Computed values

Q: What does r²SCAN ΔSCF on r²SCAN+rVV10 geometries give for a C atom (in C5HF6O2; bonded to O and 2 C) of reacted hexafluoroacetylacetone (enol) (split into C5HF6O2 (on Ga and N) and H (on N)) on bare GaN(10-10) (coverage 1.01 per nm²) (remark: its lab check passed, but had no case like this; other products may be lower)?
A: The EB(C 1s) (adsorbate-free surface E_vac = 0, calibrated to one experimental line) is 291.77 eV.